Relaxed structures from a DFT study of these cases, among others:
- the reaction Ba(NMe2)* + F* + HNMe2(g) → Ba(NMe2)2* + HF(g) at a top Ba atom (originally bonded to 7 F) on BaF2(111)
- the reaction Ba(NMe2)2* → Ba vacancy + Ba(NMe2)2(g) at a top Ba atom (originally bonded to 7 F) on BaF2(111)
- the reaction Ba* + 2 F* → Ba vacancy + BaF2(g) at a top Ba atom (originally bonded to 7 F) on BaF2(111)
- the reaction Ba* + 2 F* + 2 HNMe2(g) → Ba vacancy + Ba(NMe2)2(g) + 2 HF(g) at a top Ba atom (originally bonded to 7 F) on BaF2(111)
- the etch reaction BaF2(s) + 2 HNMe2(g) → Ba(NMe2)2(g) + 2 HF(g) of bulk BaF2 (Fm-3m)
- the reaction Ba(NMe2)* + F* + Ga(NMe2)3(g) → Ba(NMe2)2* + GaF(NMe2)2(g) at a top Ba atom (originally bonded to 7 F) on BaF2(111)
- the reaction Ba* + 2 F* + 2 Ga(NMe2)3(g) → Ba vacancy + Ba(NMe2)2(g) + 2 GaF(NMe2)2(g) at a top Ba atom (originally bonded to 7 F) on BaF2(111)
- a top Ba atom (originally bonded to 7 F) carrying 1 NMe2 (the surface has 1 F fewer) on BaF2(111)

They can include metastable forms and reference structures, such as a clean host or a free molecule. Learned potentials proposed many of the starting structures, and made any amorphous part.

A slab (Ba27C4F52H12N2), relaxed in r2SCAN+rVV10 with the first 18 atoms held:
97
Lattice="13.0726 0 0 6.5363 11.3212 0 0 0 27.5" pbc="T T F"
F 0 -0.001 6
F 4.357 -0.001 6
F 8.715 -0.001 6
F 2.179 3.773 6
F 6.536 3.773 6.001
F 10.894 3.773 6.001
F 4.357 7.547 6.001
F 8.715 7.547 6.001
F 13.072 7.547 6
Ba 4.357 2.515 6.801
Ba 8.715 2.515 6.802
Ba 13.072 2.515 6.801
Ba 6.536 6.289 6.801
Ba 10.893 6.289 6.801
Ba 15.251 6.289 6.801
Ba 8.715 10.063 6.801
Ba 13.072 10.063 6.801
Ba 17.43 10.063 6.801
F 2.177 1.257 7.705
F 6.535 1.259 7.705
F 10.894 1.257 7.709
F 4.358 5.032 7.709
F 8.716 5.032 7.707
F 13.072 5.03 7.708
F 6.536 8.803 7.71
F 10.893 8.803 7.704
F 15.251 8.806 7.708
F 4.353 2.517 9.436
F 8.716 2.519 9.434
F 13.071 2.515 9.441
F 6.541 6.286 9.434
F 10.896 6.287 9.439
F 15.248 6.29 9.438
F 8.714 10.059 9.435
F 13.069 10.064 9.434
F 17.433 10.063 9.435
Ba 2.176 1.255 10.345
Ba 6.535 1.261 10.345
Ba 4.359 5.036 10.349
Ba 8.717 5.029 10.345
Ba 6.534 8.795 10.346
Ba 10.896 8.805 10.342
Ba 10.889 1.252 10.353
Ba 13.074 5.03 10.351
Ba 15.252 8.815 10.352
F 8.709 0.012 11.247
F 4.357 7.548 11.238
F 2.19 3.775 11.262
F 6.54 3.782 11.25
F 10.885 3.767 11.272
F 8.713 7.546 11.259
F 13.078 7.551 11.26
F 6.533 11.299 11.254
F 10.891 11.318 11.25
F 2.157 1.245 12.98
F 10.901 1.211 12.999
F 6.502 1.301 12.984
F 13.067 5.025 12.981
F 4.407 5.062 13.008
F 8.682 5.058 13.003
F 6.516 8.757 13.022
F 10.885 8.789 12.98
F 15.261 8.86 12.998
Ba 4.348 0.004 13.886
Ba 8.67 0.04 13.928
Ba 2.182 3.77 13.893
Ba 6.549 3.767 13.894
Ba 10.907 3.754 13.901
Ba 8.762 7.536 13.892
Ba 17.402 7.545 13.912
Ba 13.076 7.553 13.893
Ba 6.547 11.291 13.887
F 15.223 6.271 14.646
F 8.725 10.054 14.641
F 4.351 2.512 14.657
F 13.084 2.499 14.658
F 8.712 2.557 14.676
F 10.907 6.274 14.675
F 13.03 10.063 14.675
N 6.248 6.429 15.497
N 17.214 10.294 15.505
H 15.647 8.867 15.576
H 6.958 8.41 15.759
H 4.995 4.761 15.888
H 11.779 0.696 16.106
C 16.415 9.325 16.221
C 6.846 7.463 16.312
C 5.734 5.409 16.385
C 17.934 11.063 16.503
H 7.85 7.223 16.738
H 16.979 8.476 16.677
H 6.5 4.731 16.832
H 18.794 10.537 16.971
H 15.854 9.764 17.068
H 6.233 7.725 17.194
H 10.754 0.042 17.35
H 5.196 5.83 17.254

A slab (Ba27C4F52H12N2), relaxed in r2SCAN+rVV10 with the first 18 atoms held:
97
Lattice="13.0726 0 0 6.5363 11.3212 0 0 0 27.5" pbc="T T F"
F 0 -0.001 6
F 4.357 -0.001 6
F 8.715 -0.001 6
F 2.179 3.773 6
F 6.536 3.773 6.001
F 10.894 3.773 6.001
F 4.357 7.547 6.001
F 8.715 7.547 6.001
F 13.072 7.547 6
Ba 4.357 2.515 6.801
Ba 8.715 2.515 6.802
Ba 13.072 2.515 6.801
Ba 6.536 6.289 6.801
Ba 10.893 6.289 6.801
Ba 15.251 6.289 6.801
Ba 8.715 10.063 6.801
Ba 13.072 10.063 6.801
Ba 17.43 10.063 6.801
F 2.178 1.257 7.704
F 6.537 1.256 7.705
F 10.895 1.258 7.707
F 4.359 5.031 7.709
F 8.715 5.031 7.707
F 13.071 5.031 7.708
F 6.534 8.806 7.709
F 10.892 8.804 7.706
F 15.252 8.804 7.708
F 4.358 2.513 9.434
F 8.719 2.514 9.434
F 13.073 2.518 9.439
F 6.537 6.292 9.435
F 10.892 6.287 9.442
F 15.251 6.286 9.439
F 8.71 10.064 9.437
F 13.07 10.056 9.436
F 17.429 10.069 9.434
Ba 2.181 1.26 10.342
Ba 6.538 1.252 10.344
Ba 10.895 1.26 10.344
Ba 8.709 5.028 10.349
Ba 6.524 8.81 10.346
Ba 10.887 8.802 10.347
Ba 15.255 8.802 10.349
Ba 4.368 5.03 10.356
Ba 13.073 5.033 10.351
F 4.357 7.549 11.245
F 15.263 11.319 11.246
F 0 0.002 11.262
F 2.187 3.778 11.261
F 6.544 3.758 11.251
F 10.886 3.768 11.27
F 8.688 7.553 11.253
F 13.077 7.554 11.262
F 10.89 11.319 11.251
F 6.559 1.207 12.983
F 10.905 1.217 13.002
F 2.163 1.261 12.982
F 4.419 5.024 12.999
F 13.067 5.03 12.983
F 8.681 5.051 12.988
F 6.473 8.823 13.018
F 10.868 8.788 12.979
F 15.296 8.828 13.004
Ba 8.723 0.008 13.891
Ba 13.092 0.055 13.897
Ba 6.558 3.708 13.922
Ba 2.192 3.777 13.892
Ba 10.884 3.796 13.902
Ba 17.411 7.542 13.926
Ba 8.677 7.559 13.883
Ba 13.068 7.551 13.893
Ba 10.894 11.304 13.886
F 15.226 6.276 14.648
F 8.709 10.072 14.639
F 4.342 2.477 14.665
F 8.751 2.491 14.677
F 13.073 2.539 14.679
F 10.875 6.307 14.663
F 13.07 10.057 14.659
H 4.629 5.351 15.47
N 6.644 6.037 15.487
N 17.348 9.771 15.505
H 6.328 9.253 15.642
H 15.286 9.69 16.025
C 5.418 5.678 16.165
H 8.664 6.264 16.167
C 18.579 9.66 16.253
C 7.635 6.165 16.54
C 16.27 9.92 16.462
H 18.959 10.611 16.7
H 4.972 6.487 16.787
H 5.54 4.83 16.872
H 16.188 10.929 16.927
H 5.43 8.973 17.117
H 7.675 5.27 17.191
H 7.459 7.017 17.227
H 16.361 9.223 17.315

A slab (Ba27C4F52H12N2), relaxed in r2SCAN+rVV10 with the first 18 atoms held:
97
Lattice="13.0726 0 0 6.5363 11.3212 0 0 0 27.5" pbc="T T F"
F 0 -0.001 6
F 4.357 -0.001 6
F 8.715 -0.001 6
F 2.179 3.773 6
F 6.536 3.773 6.001
F 10.894 3.773 6.001
F 4.357 7.547 6.001
F 8.715 7.547 6.001
F 13.072 7.547 6
Ba 4.357 2.515 6.801
Ba 8.715 2.515 6.802
Ba 13.072 2.515 6.801
Ba 6.536 6.289 6.801
Ba 10.893 6.289 6.801
Ba 15.251 6.289 6.801
Ba 8.715 10.063 6.801
Ba 13.072 10.063 6.801
Ba 17.43 10.063 6.801
F 2.178 1.257 7.705
F 6.537 1.255 7.704
F 10.896 1.258 7.707
F 4.358 5.031 7.71
F 8.715 5.031 7.707
F 13.071 5.031 7.708
F 6.534 8.806 7.709
F 10.892 8.804 7.706
F 15.252 8.804 7.706
F 4.359 2.514 9.435
F 8.72 2.515 9.434
F 13.074 2.519 9.438
F 6.537 6.294 9.437
F 10.892 6.287 9.441
F 15.251 6.285 9.438
F 8.71 10.065 9.436
F 13.07 10.056 9.435
F 17.429 10.068 9.434
Ba 2.182 1.26 10.343
Ba 6.541 1.251 10.344
Ba 10.897 1.261 10.344
Ba 8.708 5.029 10.349
Ba 6.523 8.812 10.348
Ba 10.888 8.802 10.346
Ba 15.255 8.8 10.346
Ba 4.368 5.032 10.359
Ba 13.073 5.032 10.352
F 6.544 3.758 11.248
F 15.267 11.317 11.243
F 0.002 0.003 11.265
F 2.187 3.778 11.263
F 10.885 3.769 11.271
F 17.429 7.549 11.253
F 8.689 7.555 11.253
F 13.076 7.553 11.263
F 10.891 11.318 11.252
F 6.561 1.198 12.981
F 10.91 1.218 12.999
F 2.166 1.262 12.984
F 4.416 5.033 13.005
F 13.067 5.03 12.984
F 8.679 5.056 12.989
F 6.468 8.827 13.017
F 10.87 8.79 12.98
F 15.292 8.82 12.996
Ba 13.096 0.06 13.902
Ba 6.557 3.704 13.918
Ba 2.193 3.78 13.895
Ba 10.882 3.795 13.902
Ba 17.405 7.546 13.938
Ba 8.681 7.566 13.879
Ba 13.067 7.55 13.894
Ba 10.9 11.305 13.887
Ba 15.268 11.316 13.888
F 8.711 10.074 14.638
F 4.342 2.478 14.665
F 8.751 2.486 14.667
F 13.074 2.542 14.683
F 10.874 6.307 14.659
F 15.225 6.277 14.653
F 13.076 10.054 14.667
H 4.628 5.35 15.501
N 6.646 6.016 15.484
H 6.275 9.165 15.544
N 17.322 9.804 15.522
H 8.685 6.171 16.114
C 5.419 5.702 16.182
C 18.58 9.603 16.204
H 15.297 9.942 16.18
C 7.659 6.172 16.512
C 16.327 10.044 16.552
H 19.038 10.52 16.649
H 4.978 6.542 16.766
H 5.537 4.886 16.924
H 16.398 11.037 17.046
H 7.552 7.089 17.13
H 5.434 8.902 17.058
H 7.657 5.334 17.236
H 16.39 9.309 17.375

A slab (Ba27C4F52H12N2), relaxed in r2SCAN+rVV10 with the first 18 atoms held:
97
Lattice="13.0726 0 0 6.5363 11.3212 0 0 0 27.5" pbc="T T F"
F 0 -0.001 6
F 4.357 -0.001 6
F 8.715 -0.001 6
F 2.179 3.773 6
F 6.536 3.773 6.001
F 10.894 3.773 6.001
F 4.357 7.547 6.001
F 8.715 7.547 6.001
F 13.072 7.547 6
Ba 4.357 2.515 6.801
Ba 8.715 2.515 6.802
Ba 13.072 2.515 6.801
Ba 6.536 6.289 6.801
Ba 10.893 6.289 6.801
Ba 15.251 6.289 6.801
Ba 8.715 10.063 6.801
Ba 13.072 10.063 6.801
Ba 17.43 10.063 6.801
F 2.178 1.257 7.705
F 6.535 1.258 7.704
F 10.894 1.257 7.71
F 4.358 5.032 7.709
F 8.716 5.032 7.707
F 13.072 5.03 7.708
F 6.536 8.803 7.708
F 10.893 8.803 7.704
F 15.251 8.806 7.708
F 4.353 2.518 9.435
F 8.716 2.518 9.434
F 13.071 2.516 9.442
F 6.541 6.285 9.434
F 10.896 6.286 9.439
F 15.249 6.29 9.438
F 8.714 10.06 9.435
F 13.068 10.063 9.433
F 17.432 10.063 9.435
Ba 2.176 1.256 10.345
Ba 6.534 1.26 10.343
Ba 4.36 5.036 10.349
Ba 8.717 5.029 10.345
Ba 6.535 8.797 10.345
Ba 10.894 8.803 10.343
Ba 10.889 1.252 10.354
Ba 13.075 5.031 10.351
Ba 15.252 8.814 10.352
F 8.708 0.012 11.246
F 17.43 7.55 11.236
F 10.891 11.317 11.25
F 2.192 3.777 11.263
F 6.541 3.78 11.252
F 10.885 3.767 11.273
F 8.711 7.544 11.257
F 13.078 7.551 11.261
F 6.534 11.301 11.252
F 2.158 1.246 12.979
F 10.9 1.209 13
F 6.5 1.301 12.982
F 13.068 5.025 12.981
F 4.418 5.065 13.011
F 8.679 5.053 13.003
F 6.514 8.766 13.018
F 10.883 8.788 12.98
F 15.261 8.861 12.999
Ba 4.346 0.001 13.885
Ba 8.667 0.038 13.926
Ba 2.184 3.771 13.892
Ba 6.552 3.757 13.894
Ba 10.908 3.754 13.902
Ba 8.752 7.532 13.896
Ba 13.075 7.553 13.893
Ba 17.404 7.551 13.909
Ba 6.549 11.291 13.886
F 15.225 6.272 14.644
F 8.724 10.054 14.642
F 4.351 2.511 14.658
F 13.087 2.502 14.656
F 8.713 2.554 14.681
F 10.904 6.274 14.674
F 13.027 10.062 14.676
N 6.279 6.488 15.493
N 17.208 10.294 15.498
H 15.67 8.836 15.592
H 4.936 4.874 15.789
H 7.067 8.427 15.841
H 11.73 0.734 16.06
C 16.429 9.32 16.23
C 5.693 5.466 16.33
C 6.9 7.468 16.357
C 17.899 11.107 16.481
H 17.012 8.494 16.7
H 6.41 4.732 16.772
H 7.881 7.168 16.797
H 18.765 10.612 16.974
H 15.857 9.763 17.068
H 5.153 5.881 17.202
H 6.275 7.727 17.231
H 10.703 0.097 17.311

A molecule (BaC4H12N2), relaxed in r2SCAN+rVV10:
19
BaC4H12N2
Ba 0.396 0.814 -1.22
N -0.91 1.747 0.554
C -1.282 3.125 0.389
C -1.425 1.227 1.793
H -0.889 3.53 -0.559
H -0.897 3.785 1.19
H -2.377 3.286 0.363
H -1.141 0.177 1.919
H -1.049 1.773 2.679
H -2.528 1.273 1.853
N 1.04 -1.476 -0.962
C 0.809 -2.469 0.053
C 1.831 -2.019 -2.031
H 1.745 -2.85 0.502
H 0.271 -3.358 -0.329
H 0.207 -2.055 0.869
H 2.829 -2.371 -1.707
H 2.013 -1.261 -2.814
H 1.355 -2.878 -2.541

A molecule (BaC4H12N2), relaxed in r2SCAN+rVV10:
19
BaC4H12N2
Ba 1.48 -0.377 -0.541
N 0.151 -1.705 0.951
C 0.833 -2.926 1.284
C -1.12 -1.654 1.624
H 0.28 -3.839 0.985
H 1.041 -3.037 2.366
H 1.814 -2.989 0.779
H -1.023 -1.697 2.725
H -1.787 -2.492 1.346
H -1.65 -0.728 1.384
N 0.504 1.677 -1.279
C 0.873 2.767 -2.139
C -0.799 1.896 -0.708
H 1.866 2.603 -2.574
H 0.91 3.74 -1.613
H 0.172 2.907 -2.984
H -1.081 1.062 -0.045
H -1.602 1.977 -1.465
H -0.861 2.815 -0.095
